Calculated properties

Crystal & Space group & System & Theory & Remark & Result \\
\hline
gaseous WF5(NEt2)⁻ & - & doublet, anion of: (diethylamido)pentafluorotungsten & ωB97X-D3(BJ) & - & zero-point energy 4.093 eV \\
reaction CH$_3$CCH(a) → CH$_2$CCH(a) + H(a) on PtSi(011), Si termination, b < a < c axis convention & - & - & harmonic transition-state theory on RPBE//rev-vdW-DF2 & no saddle, as the path falls straight to the products & log10 of the forward rate constant in s⁻¹ (200 °C) -0.7; log10 of the forward rate constant in s⁻¹ (300 °C) 1.8; log10 of the forward rate constant in s⁻¹ (400 °C) 3.5; log10 of the backward rate constant in s⁻¹ (300 °C, per site at unit coverages) 5.2; log10 of the reaction probability per collision from the gas (300 °C) -1.3 \\
substitutional B on the Ta site in amorphous Ta$_2$N & - & arithmetic mean over sites & PBEsol on r2SCAN geometries & not checked against measurements; a learned potential made the glass; some hops don't start from their lowest state; some hops differ from the host atom's; only 2 sites gave a value; sites were chosen for an easy hop of the host's atom & binding energy to a neighbouring Ta vacancy (positive if they attract) -0.10 eV; activation energy of the vacancy hop relative to Ta's own (barrier difference less binding) -0.43 eV \\
amorphous InGaZnO_x (In/Ga/Zn molar ratio 1/1/4) & - & O atom (bonded to 4 Zn; 3.47 Å from the defect) at an O vacancy (charge 0; the missing O was bonded to 4 Zn; nearest metals Zn at 1.7 Å, Zn at 1.9 Å, Zn at 1.9 Å, Zn at 3.0 Å and In at 3.4 Å) & LAK on r2SCAN geometries & such values missed their lab check; a learned potential made the glass; the sign means little, as η is near 1 & quadrupole coupling C_Q of ¹⁷O -2.21 MHz \\
dehydrated a-SiO$_2$ surface carrying free OH groups (1.4 per nm²) alongside strained, exposed Si atoms & - & O atom (in C2H4O; bonded to C, and to Si of the surface) of reacted MeCHO (inserted into a surface Si-O bond), 0.69 nm⁻² coverage & PBEsol ΔSCF on r2SCAN+rVV10 geometries & its lab check passed, but had no case like this; one small patch, and a learned potential made the glass; the surface is metastable, as it has a lower form; other products may be lower & core-level O 1s binding energy (from the vacuum level of the adsorbate-free surface, calibrated to one measured line) 538.02 eV; core-level O 1s binding-energy shift (relative to the substrate's own line) -0.16 eV \\
amorphous In-Ga-Zn oxide (In:Ga:Zn = 2:1:2) & - & Ga atom (neighbours O at 1.81, 1.85, 1.90 and 1.93 Å; nearest metal Zn at 3.09 Å; 4.44 Å from the defect) at an O vacancy (charge +1; the missing O was bonded to 2 Ga and 1 Zn; nearest metals Ga at 1.6 Å, Zn at 2.2 Å, Ga at 2.7 Å, Zn at 2.9 Å and Ga at 3.4 Å) & DFT (r2SCAN) & not checked against measurements; a learned potential made the glass; this method's Ga and In couplings were 30 to 70% too small in two measured radicals; the isotropic part lacks core polarization; this form is never the stable one in HSE06 & isotropic ⁶⁹Ga hyperfine coupling 88.3 MHz; principal ⁶⁹Ga hyperfine value (smallest in size) 84.7 MHz; principal ⁶⁹Ga hyperfine value (middle in size) 85.6 MHz; principal ⁶⁹Ga hyperfine value (largest in size) 94.6 MHz \\
diamond-cubic Ge & - & substitutional lanthanum impurity & DD-RSH-CAM & - & distance from the La atom to its nearest neighbour, Ge (charge +1) 2.82 Å; displacement of the La atom from the lattice site (charge +1) 1.32 Å; distance from the La atom to its nearest neighbour, Ge (charge -1) 2.84 Å; displacement of the La atom from the lattice site (charge -1) 1.29 Å \\
short-circuited MIM structure (insulator: wurtzite GaN(0001), electrodes: RuAl(110)) & - & t$_{FE}$ = 8 cation layers, RuAl (CsCl type) strained to match the FE, single domain, abrupt metal/FE interfaces & PBEsol on r2SCAN+rVV10 geometries & the same calculation in r2SCAN+rVV10 missed its lab check; the electrode is strained by up to 7.6%; includes any change in the interface's bonding & change in the electron barrier on polarization switching (pointing away from the electrode minus toward it) -0.36 eV \\
otherwise clean GaN(10-10), with one Al atom in the nearest like top site that isn't bonded to the site & - & reaction H* + H* → H2(g) (recombinative desorption) at two bonded surface atoms (Ga-H and N-H), slab model with a 1.32 nm² lateral cell & HSE06-D3(BJ)//r2SCAN+rVV10 & not checked against measurements & reaction energy (to the separated products) 2.03 eV; reaction energy (to the adsorbed products, before desorption) 1.85 eV; desorption energy of the gaseous product 0.18 eV \\
C54 TiSi2(001) / about 5 Å of melt-quenched TaN / C54 TiSi2(001) junction & - & the lowest in energy of 3 small samples, listed from the bottom up, close-packed rows parallel, with a the shortest axis and c the longest & PBEsol + Landauer transport & the same calculation in r2SCAN missed its lab check on sharp joins of pure metals; a learned potential made the glass; the film is partly ordered; the film has reacted with the leads & specific resistance 4.08 fΩ m²; mean electron reflection probability 68.7 %; Landauer conductance per area 0.1682 ×10¹⁵ S/m² \\
amorphous Ga-Zn-O with Ga:Zn = 1:5 & - & Ga atom (neighbours O at 1.83, 1.83 and 1.87 Å; nearest metal Zn at 2.80 Å; 1.69 Å from the defect) with the most spin in its sphere at an O vacancy (charge +1; the missing O was bonded to 1 Ga and 3 Zn; nearest metals Ga at 1.7 Å, Zn at 1.8 Å, Zn at 2.8 Å, Zn at 2.8 Å and Zn at 3.1 Å) & DFT (r2SCAN) & a learned potential made the glass; this form is never the stable one in HSE06 & net s spin on the atom (in its PAW sphere) 0.071 electrons; net p spin on the atom (in its PAW sphere) 0.094 electrons; net d spin on the atom (in its PAW sphere) 0.013 electrons \\
Si0.5Ge0.5(100)-(2×1), with one H on each dimer atom, then modified (H replaced by F: 3.3 per nm²) & - & recoil ejection of SiF from the surface, recoil group: whole SiF, direction: outward normal, Si-Ge bonds to surface: 3, depth of group's Si below highest atom: 1.52 Å, cell: 1.22 nm², temperature: 0 K & DFT (r2SCAN) & Bader's method divides the host's own bonds unreliably & Bader charge of the kicked Si (before the kick) 1.11 e; mean Bader charge of the Ge bonded to it (before the kick) -0.13 e \\
H atom transfer from adsorbed CHOH to the Si-terminated NiSi$_2$(111) surface, leaving COH* & - & - & rev-vdW-DF2 & this method missed its lab check & activation barrier from the adsorbed reactant 1.43 eV \\
B1 ZrN & - & hydrogen at the nitrogen position & RPBE & not checked against measurements & isotropic principal value of the elastic dipole (positive if it expands the crystal) 0.1 eV \\
reaction Al(N(CH3)2)3I* → Al(N(CH3)2)2I* + N(CH3)2* on Al-terminated θ-CuAl2(001) & - & - & RPBE//rev-vdW-DF2 & this method puts whole depositions too far uphill & reaction energy (each species adsorbed separately) -0.40 eV \\
gaseous SiMe(OMe)2 & - & name: dimethoxo(methyl)silicon & PBE0-D3(BJ)//ωB97X-D3(BJ) & not checked against measurements & vertical ionization energy 7.44 eV; adiabatic ionization energy 6.01 eV; vertical electron affinity 0.35 eV; adiabatic electron affinity 1.01 eV; anion vertical detachment energy 1.75 eV \\
RuP & Pnma & - & r2SCAN+rVV10//rev-vdW-DF2 & not checked against measurements; has imaginary modes & harmonic free energy of formation at 200 °C (from solid Ru and black phosphorus) -0.651 eV/atom; harmonic free energy of formation at 300 °C (from solid Ru and black phosphorus) -0.654 eV/atom; harmonic free energy of formation at 400 °C (from solid Ru and black phosphorus) -0.656 eV/atom \\
Ru & P6$_3$/mmc & uniaxial deformation normal to the (11-20) planes, Poisson effect suppressed & DFT (r2SCAN) & - & volume change (at 1.2% tensile strain) 1.2 %; volume change (at 3% tensile strain) 3.0 %; volume change (at 6% tensile strain) 6.0 %; volume change (at 9% tensile strain) 9.0 % \\
gas-phase dissociative electron attachment e⁻ + PtHMe3 → PtMe3⁻ + H & - & - & CCSD(T)//ωB97X-D3(BJ) & not checked against measurements & thermochemical threshold energy at 0 K 0.30 eV \\
monoclinic HfO$_2$ & - & tungsten–vacancy complex (W$_{\mathrm{Hf}}$–v$_{\mathrm{O}}$), lowest-energy structure taken separately for each charge & hybrid DFT (HSE06) & not checked against measurements & relaxation volume (charge +1, Fermi level at the valence band top) -5.1 Å³; relaxation volume (charge +1, Fermi level at the conduction band bottom) -5.0 Å³ \\
one Bi atom on free-standing monolayer h-BN with a six-atom hole (one ring) & - & - & HSE06+rVV10 on r2SCAN+rVV10 geometries & the same calculation in r2SCAN+rVV10 missed its lab check & binding energy (at its deepest site, against the free atom, positive if bound) 4.65 eV; energy relative to an adatom on the pristine sheet (at its deepest site) -4.46 eV \\
gaseous SnCl3(NCO) & - & name: trichloro(isocyanato)tin & ωB97X-D3(BJ) & - & Hirshfeld charge on the Sn atom 0.66 e; Hirshfeld charge on each Cl atom -0.14 e; Hirshfeld charge on the isocyanato ligand -0.24 e \\
Se_W in free-standing monolayer 2H-WSe$_2$ & - & - & r2SCAN+rVV10 & not checked against measurements & formation energy when neutral (from solid Se and bcc W) 5.02 eV; formation energy when neutral (W-rich) 5.84 eV; formation energy when neutral (Se-rich) 3.40 eV \\
amorphous In-Ga-Zn oxide (In:Ga:Zn = 10:1:1) & - & Ga atom (bonded to 4 O; 2.69 Å from the defect) at interstitial H (charge +1; as a hydroxyl; nearest metals In at 2.6 Å, In at 2.6 Å, Ga at 2.7 Å, In at 3.1 Å and Zn at 3.2 Å) & LAK on r2SCAN geometries & such values missed their lab check; a learned potential made the glass & quadrupole coupling C_Q of ⁷¹Ga 10.0 MHz \\
the gas-phase reaction TiCl3(NH2) → TiCl3 + NH2 & - & - & a collision-limit estimate on ωB97M(2)//PBE0-D3(BJ) & not checked against measurements & log10 of an upper bound on the high-pressure rate constant in s⁻¹ (200 °C) -19.6; log10 of an upper bound on the high-pressure rate constant in s⁻¹ (300 °C) -13.2; log10 of an upper bound on the high-pressure rate constant in s⁻¹ (400 °C) -8.7 \\
amorphous Al2O3 with 7.2 OH per nm² & - & reaction [C4H10O3Si]H* + MoO2Cl2 → [C4H10O3Si]MoO2Cl* + HCl at a full inhibitor layer of butyltrihydroxysilane (bound by Si(nBu)(OH)3 + OH* → SiC4H11O3* + H2O; 3.6 per nm²), 1.11 nm² cell & HSE06-D3(BJ)//r2SCAN+rVV10 & not checked against measurements; an unconfirmed saddle; one patch of a glass that a learned potential made; the slab has a lower form & transition-state energy (relative to the separated reactants) 0.10 eV; activation barrier (from the adsorbed state) 0.87 eV \\
BuNH2 adsorbed on bare Cu(111) & - & coverage 1.14 × 10¹⁴ cm⁻², molecular state & r2SCAN+rVV10 & - & deformation energy of the surface 0.08 eV; deformation energy of the adsorbate 0.05 eV; interaction energy of the deformed adsorbate and surface -1.36 eV; nonlocal dispersion term of the adsorption energy -0.45 eV \\
amorphous InGaZnO_x (In/Ga/Zn molar ratio 1/1/2) & - & Zn atom (with a share of the trapped electrons; neighbours O at 1.91, 1.98 and 2.08 Å; nearest metal Zn at 2.61 Å; 4.59 Å from the defect) at interstitial H (charge -1; as a hydroxyl; nearest metals In at 2.5 Å, In at 2.6 Å, Zn at 2.6 Å, Zn at 2.8 Å and In at 2.9 Å) & DFT (r2SCAN) & a learned potential made the glass; metals trap two of the electrons, and in HSE06 such forms are almost never as stable as charge +1 & gain of s electrons in the atom's sphere (relative to the same atom without the defect) 0.04 \\
LaF$_3$(0001) & - & top La atom (originally bonded to 9 F) carrying 1 dmae (the surface has 1 F fewer; dmae = 2-dimethylaminoethoxide), periodic surface cell, 1.33 nm² in area & r2SCAN+rVV10 & - & Bader charge of the La atom 2.36 e; total Bader charge of the ligands -0.66 e; outward displacement of the La atom 0.11 Å; length of the La atom's shortest bond to the surface 2.43 Å; number of the La atom's remaining bonds to the surface 8 \\
antipolar orthorhombic (Pbca) HfO2 with La on 6.25% of the cation sites, Al on 6.25% of the cation sites and compensating vacancies on 3.12% of the O sites & - & stress-free, one quasi-random Hf28La2Al2O62 cell & DFT (r2SCAN) & not checked against measurements & shortest edge of the pseudocubic cell 5.040 Å; middle edge of the pseudocubic cell 5.111 Å; longest edge of the pseudocubic cell 5.201 Å \\
W at the fcc Ir Σ5 (310)[001] symmetric tilt GB & - & solute concentration at the boundary of 1 atom/0.94 nm² & RPBE & only its sign in r2SCAN was checked against measurements & Rice-Wang change in the work of separation per solute atom (negative if embrittling) (solute at its most stable site on either fracture surface) 0.01 eV \\
formation of TiCpCl2* and AlH$_3$Cl* from TiCpCl3* and AlH$_3$* on the Al-terminated γ-TiAl(110) slab & - & - & harmonic transition-state theory on RPBE//rev-vdW-DF2 & may include the slab's own magnetism; the path may rise further; only an estimate, as no saddle converged; further bonds break past the saddle & log10 of the forward rate constant in s⁻¹ (200 °C, per site at unit coverages) 8.1; log10 of the forward rate constant in s⁻¹ (300 °C, per site at unit coverages) 8.8; log10 of the forward rate constant in s⁻¹ (400 °C, per site at unit coverages) 9.3 \\